{"compound": "Zr5Ru", "space_group": "P4/mmm", "system": "Zr-site Ti (site 3 of 3), 1/20 substitution", "method": "r2SCAN", "a [Å]": 3.256, "unit cell dimension c [Å]": 11.89, "average of the 12 shortest interatomic distances from the doping site [Å]": 3.159, "relative change in volume per atom [%]": -1.066}
{"compound": "CoPtNi3", "space_group": "I4mm", "system": "(110) surface, 3.6 Å film", "method": "HISS", "remark": "doubtful", "work function [eV]": 4.85}
{"compound": "Ti8Ta2Rh", "space_group": "P-1", "system": "Ti-site Nb (next to 1 Rh, 1 Ta and 9 Ti), 1/24 substitution", "method": "HSE06", "DOS within ~0.4 eV of E_F [states/eV per atom]": 0.754}
{"compound": "Sc3Te4(001) surface", "space_group": "C2/m", "system": "slab thickness = 6.3 Å", "method": "r2SCAN", "surface energy per unit area [J/m2]": 0.94}
{"compound": "MgGeN2", "space_group": "P21/c", "system": "(001) surface, 8.3 Å film", "method": "PET-OMat-S+D3(BJ) (machine-learned potential)", "surface energy per unit area [J/m2]": 2.13}
{"compound": "W7Ag(010) surface", "space_group": "Cmmm", "system": "slab thickness = 6.6 Å", "method": "vdW-DF3-opt1", "DOS within ~0.2 eV of E_F [states/eV per atom]": 0.853}
{"compound": "ε-CoSi", "system": "Si-site Fe, 1/16 substitution", "method": "PBEsol+DMFT", "largest paramagnetic-state d-shell local moment at long times [Bohr magnetons]": 2.538, "max. instantaneous d moment [Bohr magnetons]": 2.759}
{"compound": "Ag2Cu7(110) surface", "space_group": "I4/mmm", "system": "slab thickness = 5.8 Å", "method": "r2SCAN", "average distance from each atom to its closest neighbor [Å]": 2.475, "film thickness (nucleus to nucleus) [Å]": 4.099, "min. internuclear distance [Å]": 2.378}
{"compound": "Cd3HgBeSTe4", "space_group": "Pm", "method": "r2SCAN", "formation energy from the elements [eV per atom]": -0.44}
{"compound": "La2Pt4AlGe3", "space_group": "P-4m2", "system": "neutral La monovacancy, 30 atoms per supercell", "method": "PBEsol", "DOS within ~0.4 eV of E_F [states/eV per atom]": 0.552}
{"compound": "geikielite (MgTiO3)", "space_group": "R-3", "system": "Te substituting for Mg, 1 in 8", "method": "PBEsol+SOC", "net spin magnetization integrated over the cell [Bohr magnetons]": 1.987, "largest on-site spin moment [Bohr magnetons]": 0.340, "highest atom-resolved orbital moment m_L in absolute value [Bohr magnetons]": 0.014}
{"compound": "Zr2Ir2SiGe", "space_group": "Pmn21", "method": "r2SCAN+rVV10", "formation energy from the elements [eV per atom]": -1.09}